Simulation summary

[PBEsol] tetragonal HfTiMoCu (space group P4mm, no. 99), neutral molybdenum-on-hafnium antisite defect (Mo_Hf), 32-atom cell: D(E) averaged from about 0.4 eV below to about 0.4 eV above E_F = 0.902 states/eV per atom
[LDA] cubic Y3ScO (space group Pm-3m, no. 221): D(E) averaged from about 0.4 eV below to about 0.4 eV above E_F = 1.185 states/eV per atom